Simulation summary

| formula | symmetry | case | functional | result |
|---|---|---|---|---|
| TiGeO4 | Cmmm | on the lattice of SnGeO4 | GW (G0W0 from PBE) | calculated minimum direct band gap 2.330 eV |
| rhombohedral Y$_4$HfZr$_3$O$_{14}$ | #166 | -3% biaxial strain in the (0001) plane | PBE0@PBE | calculated minimum direct band gap 5.243 eV |
| C4H5N2O3P | P21/c | at 1 GPa | M05-2X | calculated minimum direct band gap 6.939 eV |
| tetragonal Ca$_4$SnTe$_5$ | #139 | at 1.5 GPa | hybrid DFT (HSE06) | calculated minimum direct band gap 0.918 eV |
| monoclinic C$_4$HClN$_2$S$_2$ | #14 | at 1 GPa | vdW-DF2 | calculated minimum direct band gap 1.599 eV |
| CsNa2Bi | Fm-3m | on the lattice of CsNa2Sb | DFT (r2SCAN) | calculated minimum direct band gap 0.838 eV |
| monoclinic C$_{18}$H$_{10}$S$_2$ | #14 | - | GW (G0W0 from r²SCAN) | calculated minimum direct band gap 3.985 eV |
| orthorhombic K$_2$TaNbO$_6$ | #44 | - | DD-r²SCANH | calculated minimum direct band gap 4.038 eV |
| CSe2 | P42/mnm | - | rev-vdW-DF2 | calculated minimum direct band gap 2.279 eV |
| monoclinic C$_6$H$_4$BrNO$_3$ | #14 | at 3 GPa | PBE0 | calculated minimum direct band gap 2.820 eV |
| Ge7Si5 | Pm | - | hybrid DFT (HSE06) | calculated minimum direct band gap 1.119 eV |
| wurtz-stannite MgCu$_2$SiSe$_4$ | - | +1% uniaxial strain along [010] | MN12-SX | calculated minimum direct band gap 2.221 eV |
| monoclinic Cs$_2$Hg$_2$Br$_2$I$_3$Cl | #6 | -1.6% uniaxial strain along [001] | GW (G0W0 from HSE06) | calculated minimum direct band gap 4.351 eV |
| monoclinic Na$_2$LiCa$_6$N$_3$Te$_3$ | #12 | - | PBEsol+D3 | calculated minimum direct band gap 0.225 eV |
| monoclinic Au$_2$MgSiS$_3$Se | #8 | - | evGW0@r²SCAN | calculated minimum direct band gap 2.521 eV; median energy of optical excitations 6.197 eV |
| monoclinic Mo$_4$SSe$_3$Te$_4$ | #8 | at 8 GPa | SCAN | calculated minimum direct band gap 1.019 eV |